Q: What does HSE06 hybrid DFT give for a Gd atom occupying a Bi lattice site (Gd_Bi) in rhombohedral Bi2Se3 (remark: this method missed its lab check)?
A: The only stable charge is 0.00 e.